DFT results

Q: What does dielectric-dependent range-separated hybrid r²SCAN give for Sb on Se's site in free-standing monolayer 2H-MoSe2?
A: The stable charge state at midgap Fermi level is -1 e, the upper limit of the stable charge-state range is 1 e and the lower limit of the stable charge-state range is -1 e.

Task: estimate the HSE06 hybrid DFT result for atomic oxygen adsorbed on suspended monolayer 2H-MoS2 subjected to 2% equibiaxial tension.
Answer: stable charge state at midgap Fermi level 0.00 e and exclusively stable charge state 0.00 e

Q: What does r²SCAN+rVV10 give for vanadium on Mo's site in free-standing monolayer 2H-MoTe2?
A: The stable charge state at midgap Fermi level is -1 e.

Q: What does r²SCAN+rVV10 give for tellurium atom replacing selenium in a free-standing InSe monolayer?
A: The stable charge state at midgap Fermi level is 0.00 e.

Q: What does dielectric-dependent range-separated hybrid r²SCAN give for Al_S in free-standing monolayer 2H-WS2?
A: The stable charge state at midgap Fermi level is 0.00 e, the upper limit of the stable charge-state range is 1 e and the lower limit of the stable charge-state range is -1 e.

Task: estimate the dielectric-dependent range-separated hybrid r²SCAN result for Pt interstitial inside the layer of free-standing monolayer 2H-WSe2.
Answer: stable charge state at midgap Fermi level 0.00 e, upper limit of the stable charge-state range 1 e and lower limit of the stable charge-state range -1 e

Task: estimate the HSE06 hybrid DFT result for Hf adatom on freestanding monolayer 1T-PtSe2.
Answer: stable charge state at midgap Fermi level 0.00 e, upper limit of the stable charge-state range 1 e and lower limit of the stable charge-state range -1 e

Q: What does r²SCAN+rVV10 give for O-for-B substitution in a suspended h-BN monolayer?
A: The stable charge state at midgap Fermi level is 0.00 e.